First-principles data

formula  space group  system  theory  average outward relaxation of the first-neighbor shell around the defect [Å]  largest host-atom relaxation distance [Å]
Co4NiSi10  #12  neutral antisite nickel on the silicon sublattice (Ni_Si) (site 1 of 5), 45-atom cell  LDA  -0.010  0.024
delta3-MoN  -  neutral molybdenum vacancy (V_Mo) (site 1 of 2), 32-atom cell  PBE  0.001  0.133
Hf2Ti2C3N  R3m  neutral C vacancy (site 3 of 3), 32-atom cell  PBEsol  0.070  0.082
ZrSSe  #156  neutral antisite sulfur on the selenium sublattice (S_Se), 27-atom cell  rev-vdW-DF2  -0.024  0.024
MgCd2Zn3O6  Cm  neutral Cd-on-Zn antisite (site 1 of 3), 36-atom cell  r2SCAN  0.182  0.199
La5YO9  #156  neutral lanthanum vacancy (V_La) (site 4 of 5), 45-atom cell  PBE  0.386  1.300
Si5C3  P1  neutral C-on-Si antisite (next to 3 C), 32-atom cell  r2SCAN  -0.243  0.261
ordered Ta0.75Nb0.25SiC2  #119  neutral silicon vacancy (V_Si), 32-atom cell  PBEsol  0.228  0.255
TaMoS2Se2  #187  neutral selenium vacancy (V_Se), 24-atom cell  PBE+D3(BJ)  -0.099  0.132
TiReSi  #189  neutral titanium vacancy (V_Ti), 27-atom cell  r2SCAN  -0.041  0.150
ordered Si0.5Ge0.25Sn0.25  #156  neutral antisite silicon on the germanium sublattice (Si_Ge), 36-atom cell  PBE  -0.045  0.046
GeSi2N4  #11  neutral nitrogen vacancy (V_N) (site 3 of 4), 28-atom cell  PBEsol  -0.110  0.231